Simulation summary

Fe6SnBi (P-6m2) by PBEsol → net spin moment 1.8 μB per atom
CdZn2S2Se (I-4m2), (100) surface plane, 5.9 Å thick layer by PET-MAD-S 1.6 (machine-learned potential) → γ_surf 0.5 J/m²
WSTe (R3m) by r²SCAN+D3(BJ) → atomic volume 21 Å³ per atom
WReS2Te2 (Pm), two-dimensional crystal, thickness 1 layer by PBE+D3(BJ) → formation enthalpy -0.2 eV atom⁻¹